First-principles data

Calculations on SnTi3Se8 (P-4) with BLYP (remark: doubtful: it relaxed to a cell whose proportions differ from the given one's by over 8%) yield a mean atomic volume of 36.5 Å³ per atom.
With PET-OMat-S (machine-learned potential), we obtain for MnFeCo6 (No. 225) a G_H of 76.67 GPa, a Young's modulus (Voigt–Reuss–Hill average) of 185.3 GPa, a C11 of 158.0 GPa, a C12 of 79.77 GPa, a C44 of 120.0 GPa and a ν_H of 0.208.
Calculations on Ga2BiBr (R3m) with rev-vdW-DF2 yield a conduction-band effective mass of 0.07 m0.
With HSE06@PBE, we obtain for ordered GaSe0.5S0.5 (No. 160) (pressure: 6 GPa) a calculated VBM–CBM gap of 1.48 eV.
With DFT-PBEsol, we obtain for Cd4S2SeTe (Cm) a hole effective mass (harmonic mean over directions) of 0.204 m0.
Calculations on InAlO3 (No. 8) with DFT-PBEsol yield a mean atomic volume of 11.1 Å³ per atom.
With DFT-PBE, we obtain for Ta2Nb2CN3 (No. 187) ((0001)-plane biaxial strain: +1.6%) a mean atomic volume of 11.2 Å³ per atom.
With DFT-PBEsol, we obtain for Ba2ZrPbO6 (No. 225) ((001)-plane biaxial strain: -3%) (remark: doubtful) a hole effective mass (harmonic mean over directions) of 1.219 m0.
With DFT-PBE, we obtain for Ni4As3Bi (Pmm2) (-1% uniaxial strain along [100]) a largest As–ligand distance in the first coordination shell of 2.776 Å and a mean strain normal to the load axis of 0.407 %.
With DFT-PBE, we obtain for Zr3Al3C5 (No. 194) (remark: doubtful: it includes the strain energy of another functional's geometry) a heat of formation of -0.62 eV per atom.
Calculations on HfZrN2 (P4/mmm) (at 9 GPa) with DFT-PBE yield a density of electronic states g(E) within roughly 0.2 eV on either side of the Fermi level of 0.297 states/eV per atom and an average Fermi velocity of 10.36 10⁵ m/s.
Calculations on FeCoNi2B2 (No. 42) (strained +2.25% in shear between [100] and [010]) with DFT-PBE yield an avg. NN distance r_NN of 2.122 Å, a minimum first-shell coordination distance d_min of B of 2.103 Å and a largest B–ligand distance in the first coordination shell of 2.183 Å.
Calculations on ordered W0.5Mo0.5Te1.25S0.25Se0.5 (No. 8) ((100)-plane biaxial strain: +2.4%) with HSE03 yield a calculated min. direct gap of 0.960 eV.
Calculations on BaSrTi2O6 (Pm) (at 3 GPa) with vdW-DF-C09 (remark: doubtful) yield a mean atomic volume of 12.1 Å³ per atom.
With PBE+U, we obtain for RbInMn2F10 (No. 51) a heat of formation of -2.75 eV per atom.
With DFT-PBE, we obtain for TiSiC2 (No. 186) (-1.5% axial strain in the [1-100] direction) a conduction-band effective mass of 0.40 m0.